Calculations on Co substituting for Ni at the (111) twin boundary in MnP-type NiSi (substituting for Ni 2.5 Å from the boundary plane, one solute atom per 1.14 nm²) with r²SCAN (remark: not checked against measurements) yield a segregation energy from a substitutional site in bulk NiSi (negative if bound) of 0.07 eV.